Within r2SCAN on HSE06 geometries, the copper interstitial in monoclinic HfO$_2$ (charge 0, spin 1/2, about C1 symmetry, nucleus: Hf with 7 O at 2.08 to 2.26 Å and 1 Cu at 2.70 Å, 2.7 Å from the atom with the most spin) (remark: hardly checked against measurements for such a metal; this charge is never the stable one; the orbital term is left out, and may be large; the isotropic part lacks core polarization) is found to have a ¹⁷⁷Hf isotropic hyperfine parameter a$_{iso}$ of -6.55 MHz and a ¹⁷⁷Hf anisotropic hyperfine parameter b (A∥ = a + 2b) of 3.41 MHz.
Within PBEsol ΔSCF on r2SCAN+rVV10 geometries, a surface Mo atom (bonded to 10 Mo, and to F of the adsorbate; level with the adsorbate-free surface's top heavy atom; one of 2 alike) beside reacted HF (split into F (on Mo) and H (on Mo)) on Mo(110) (clean surface) (at a coverage of 0.89/nm²) (remark: its lab check passed, but had no case like this; other products may be lower) is found to have an E$_B$(Mo 3d5/2) (E$_F$ = 0, calibrated to one experimental line) of 227.79 eV and a Mo 3d5/2 CLS relative to the substrate component of -0.11 eV.
Within DD-r2SCAN, the oxygen vacancy in cubic Sc$_2$O$_3$ (Ia$\bar{3}$) (energetically preferred configuration in each charge state) (remark: not checked against measurements) is found to have a relaxation volume in charge state +2 with the Fermi level at the valence band maximum of 3.0 Å³, a ΔV$_{rel}$ (q = +2, E$_F$ = E$_C$) of 5.6 Å³, a min. slope of formation energy vs. (001) biaxial tensile strain across orientational variants of the defect, q = +2, E$_F$ = VBM of -45 meV/%, a biaxial strain coefficient of the defect formation energy ((001) plane, tensile positive), highest value over all orientations, charge state +2, Fermi energy at the valence-band edge of -34 meV/%, a rate of change of the formation energy with uniaxial-stress tensile strain along [110], q = +2, Fermi energy at the valence band edge, lowest value over orientations of -48 meV/% and a max. dE_f/dε over orientations (uniaxial stress ∥ [110], tensile ε > 0, q = +2, E$_F$ = E$_{VBM}$) of 17 meV/%.
The band of the Si-O stretch of OH bonded to Si (mixed with the bend of OH bonded to Si; motion of the slab's own bonds; 4 modes per cell) at the reacting site before the step O-H* + HfCp(NMe2)3 → O-Hf(C5H5)(NMe2)2* + HNMe2 on (101) surface of α-cristobalite SiO$_2$ with 4.9 Q³ silanols/nm² (A$_{cell}$ = 1.6 nm²) was studied in PBEsol (remark: not checked against measurements; rough, from few k-points), where its per-cell infrared absorption intensity summed over x and y in the surface plane equals 650 km/mol.
the gas-phase reaction Hf(MeCp)2(CH3)2 + SiH3OH → Hf(OSiH3)(MeCp)(CH3)2 + MeCpH (second reactant: a molecular model of a lone silanol, in its smallest model; surface modeled: silica; MeCpH: 1-methylcyclopentadiene) was studied in transition-state theory with Eckart tunneling on r2SCAN-D4//ωB97X-D3(BJ) (remark: not checked against measurements; part of the path wasn't followed, so the barrier may be higher), where its log10 of the bimolecular rate constant in cm³/(molecule·s) at 100 °C (high-pressure limit) equals -21.1, its log10 of the bimolecular rate constant in cm³/(molecule·s) at 200 °C (high-pressure limit) equals -19.9, its log10 of the bimolecular rate constant in cm³/(molecule·s) at 300 °C (high-pressure limit) equals -19.1 and its log10 of the bimolecular rate constant in cm³/(molecule·s) at 400 °C (high-pressure limit) equals -18.5.
amorphous indium tin oxide with In:Sn = 9:1 was studied in r²SCAN (remark: a learned potential made the glass; not checked against measurements), where its mean Bader charge on In equals 1.94 e, its mean Bader charge on Sn equals 2.53 e and its mean Bader charge on O equals -1.29 e.
An In atom (bonded to 5 O at 2.10 to 2.22 Å) in amorphous In-Ga-Zn oxide (In:Ga:Zn = 10:1:1) (defect-free, quenched sample 1) was studied in r²SCAN (remark: such values missed their lab check, which had only other elements; a learned potential made the glass), where its quadrupole coupling constant C_Q of ¹¹⁵In equals -117 MHz and its EFG asymmetry parameter η equals 0.69.
Within RPBE on r2SCAN+rVV10 geometries, one Nb atom on free-standing graphene with a six-atom hole (one ring) whose 6 rim atoms each carry one H (remark: the same calculation in r2SCAN+rVV10 missed its lab check; a lower state that displaces an atom of the sheet isn't counted) is found to have a depth of the deepest binding site below the free-atom energy (positive if bound) of 1.63 eV and a ΔE at the most stable site, relative to an adatom on the defect-free sheet of -0.90 eV.
Within optB88-vdW//rev-vdW-DF2, Ti(NH)F$_2$(a) → TiF$_2$(a) + NH(a), TiN(100), N/Ti termination (remark: this method puts whole depositions too far uphill) is found to have a ΔE$_r$ (each adsorbed species calculated separately) of 1.66 eV.
rutile TiO2 with 1 Hf for Ti in 8 formula units ((110) film at 0% biaxial strain, space group C2/m, the ideal rutile cell's axes a ≤ b, single domain at 0 K and fixed strain) was studied in PBEsol (remark: the same calculation in r2SCAN+rVV10 missed its lab check; for one orientation of the dopants; undoped rutile TiO2 comes out much too soft), where its mean static dielectric constant ε$_0$ equals 244, its static k value in the film thickness direction equals 242, its static dielectric constant along a equals 206, its static permittivity ε$_b$ equals 206 and its c-axis static dielectric constant equals 319.
La$_2$Ir$_7$ (R$\bar{3}$m) (after r2SCAN structural relaxation) was studied in r2SCAN + Boltzmann transport with a constant mean free path (remark: this method missed its lab check), where its ordinary Hall effect (OHE) coefficient in a weak a-axis magnetic field at 295 K (negative for electrons) equals 1.92 ×10⁻¹⁰ m³/C, its initial slope dρ_H/dB of the ordinary Hall resistivity at 295 K for B ∥ c (negative if electron-like) equals 2.70 ×10⁻¹⁰ m³/C and its 295 K ordinary Hall coeff. (low field, avg. over directions, − for electrons, + for holes) equals 2.18 ×10⁻¹⁰ m³/C.
Mo5SiB2 (I4/mcm) (r2SCAN structure) was studied in HSE06 + Boltzmann transport with a constant mean free path (remark: the same calculation in r2SCAN missed its lab check), where its apparent carrier concentration from the magnitude of the mean Hall coefficient at 295 K equals 20.4 ×10²² cm⁻³ and its Hall mobility at 295 K divided by the mean free path in nm equals 0.295 cm2/V·s.
Within r²SCAN, amorphous Ta$_{50}$C$_{25}$N$_{25}$ with one added Mo atom (seeded in the largest open-volume sites and relaxed, site-averaged) (remark: this method missed its lab check; a learned potential made the glass; the glass settled further at some sites; single hops understate the barrier to diffusion) is found to have an E$_m$ of the easiest single hop of 2.42 eV and an E$_{sol}$(TS) of the lowest-barrier hop, ref. bulk Mo of 2.72 eV.
Within DD-r2SCAN, magnesium on a lattice site in diamond cubic Si (energetically preferred configuration in each charge state) (remark: the spin is unsure) is found to have a (+/0) level relative to the valence band maximum of 0.20 eV, a pressure coefficient of ε(+1/0) − E$_V$ of -5 meV/GPa and a pressure coefficient of E$_C$ − ε(+1/0) of -12 meV/GPa. Experiment gives Si (Fd-3m) a defect level below the conduction band of 0.25 eV (for Mg, donor).
Within scalar-relativistic CCSD(T), a two-atom system of uncharged Sc and Ta in free space (spin treatment: unrestricted, state: lowest found) (remark: unlike r2SCAN's) is found to have a N↑ − N↓ at 1.3 Å separation of 2, a N↑ − N↓ at 1.4 Å separation of 2, a N↑ − N↓ at 1.5 Å separation of 2, a N↑ − N↓ at 1.6 Å separation of 2 and a N↑ − N↓ at 2.2 Å separation of 6.
Within PBEsol, La/Al co-substituted Sr$_2$TiO$_4$ (Ruddlesden-Popper phase, 2 La replacing Sr and 2 Al replacing Ti in 4 f.u.) (lowest arrangement found, stress-free, space group Pmma, the ideal Ruddlesden-Popper cell's axes a ≤ b) (remark: the same calculation in r2SCAN+rVV10 missed its lab check) is found to have a wavenumber of the soft transverse optical phonon polarised along a of 75 cm⁻¹, a soft TO mode frequency for E ∥ b of 75 cm⁻¹, a soft phonon frequency for polarization along c of 138 cm⁻¹, a ratio of the soft-mode dielectric strength to the ionic permittivity along a of 0.10, a soft-mode fraction of the ionic dielectric tensor component ε$_{ion}$,bb of 0.10 and a fractional soft-mode contribution to ε$_{ion}$ along c of 0.11.